Computed values

hybrid DFT (HSE06) predicts that the point defect C$_\text{i}$ in c-silicon (charge +1, spin 1/2, about C2v symmetry, nucleus: Si with 4 Si at 2.34 to 2.36 Å, 6.77 Å from the atom with the most spin, mean of 4 alike) has a Voronoi atomic spin population ρ of 0.003 electrons and a p contribution to the site's PAW-sphere spin magnetisation of 0.001 electrons.